Computed values

HSE06 run on Hf2TaS2Se4 (space group P3m1), -0.8% uniaxial strain along [0001] finished: D(E) averaged from about 0.2 eV below to about 0.2 eV above EF = 0.207 states/eV per atom
PBEsol run on Co2N (space group Pnnm) finished: D(E) averaged from about 0.2 eV below to about 0.2 eV above EF = 0.850 states/eV per atom